Compound	System	Functional	Remark	Result
α-cristobalite SiO2(101) with 4.9 OCH3 per nm²	reaction aniline → NHPh* + H* (by N-H scission, opening one of the surface's Si-O bonds), 1.63 nm² cell, gas at 10 Pa	transition-state theory on optB88-vdW//r2SCAN+rVV10	r2SCAN+rVV10 missed its lab check on sticking probabilities; the product can fall back, so it assumes a further step that takes 1 s; with estimated vibrations	log10 of the net rate per site in s⁻¹, ignoring competing reactions (150 °C) -24.7; log10 of the net rate per site in s⁻¹, ignoring competing reactions (250 °C) -22.9; log10 of the net rate per site in s⁻¹, ignoring competing reactions (350 °C) -21.7; log10 of the net rate per site in s⁻¹, ignoring competing reactions (450 °C) -20.8
amorphous Si3N4 film surface with NH2 and NH site densities of 4.3 and 4.3 nm⁻², respectively	reaction [C5H7O2]* + Ru(dmpd)2 → dmpd* + [C5H7O2]Ru(dmpd) (Ru(dmpd)2 = bis(2,4-dimethylpentadienyl)ruthenium) at a full inhibitor layer of acetylacetone (enol) (bound by Hacac + NH2* → C5H7O2* + NH3; 3.4 per nm²), less one molecule per cell,, 1.16 nm² slab cell, gas phase at 10 Pa	transition-state theory on HSE06-D3(BJ)//r2SCAN+rVV10	not checked against measurements; from a constrained structure, not a true saddle; its edge-sharing tetrahedra may be unusually reactive; one patch of a glass that a learned potential made; the final products' energy is unknown; the slab has a lower form; with estimated vibrations	log10 of the net rate per site in s⁻¹, ignoring competing reactions (150 °C) -82.4; log10 of the net rate per site in s⁻¹, ignoring competing reactions (250 °C) -67.1; log10 of the net rate per site in s⁻¹, ignoring competing reactions (350 °C) -56.6
amorphous Al2O3 surface with an OH density of 7.2 nm⁻²	reaction Mo(MeCp)(CO)2(NO) → Mo(MeCp)(CO)(NO)* + CO (Mo(MeCp)(CO)2(NO) = dicarbonyl(methylcyclopentadienyl)(nitrosyl)molybdenum) at a full inhibitor layer of (dimethylamino)trimethylsilane (bound by SiMe3(NMe2) + H* → SiC3H9* + C2H7N; 2.7 per nm²), 1.11 nm² slab cell, gas phase at 10 Pa	transition-state theory on r2SCAN+rVV10	not checked against measurements; an unconfirmed saddle; one patch of a glass that a learned potential made; the slab has a lower form; with estimated vibrations	log10 of the net rate per site in s⁻¹, ignoring competing reactions (150 °C) -25.8; log10 of the net rate per site in s⁻¹, ignoring competing reactions (250 °C) -21.4; log10 of the net rate per site in s⁻¹, ignoring competing reactions (350 °C) -18.3
W(110) (clean surface)	reaction C4H9* + NH3 → C4H10 + NH2* at a full inhibitor layer of butanethiol (bound by BuSH → C4H9* + S* + ½ H2; 2.7 per nm²), 1.48 nm² slab cell, gas phase at 10 Pa	transition-state theory on optB88-vdW//r2SCAN+rVV10	r2SCAN+rVV10 missed its lab check on layers' densities and losses; includes a rearrangement of the surface; the loss may only thin the layer	log10 of the net rate per site in s⁻¹, ignoring competing reactions (150 °C) -4.5; log10 of the net rate per site in s⁻¹, ignoring competing reactions (250 °C) -3.3; log10 of the net rate per site in s⁻¹, ignoring competing reactions (350 °C) -2.5; log10 of the net rate per site in s⁻¹, ignoring competing reactions (450 °C) -1.9